| Compound | System | Functional | Remark | Result |
|---|---|---|---|---|
| an NbOI2-type monolayer of TiOI2 | relaxed from a polar start | r2SCAN+rVV10 | not checked against measurements | thickness t between the top and bottom planes of atoms 3.99 Å; 2D in-plane polarization Pin 184 pC/m; Z_eff per metal atom over its polar displacement 8.6 e |
| an α-In2Se3-type monolayer of Al2Se3 | relaxed from a polar start, fourfold metal below and sixfold above | r2SCAN+rVV10 | not checked against measurements | thickness t between the top and bottom planes of atoms 6.21 Å; vertical position of the middle anion relative to the mean of the two metal heights (positive up) 0.357 Å; 2D sheet polarization normal to the plane (positive toward the top) -17.25 pC/m; electrostatic potential offset of the upper vacuum from the lower vacuum -1.948 V |